Task: estimate the PBE+D3(BJ) result for a freestanding sheet of indium(II) sulfide (InS) (bilayer, 180° twist, S above a hollow site).
Answer: bilayer binding energy 0.289 J/m^2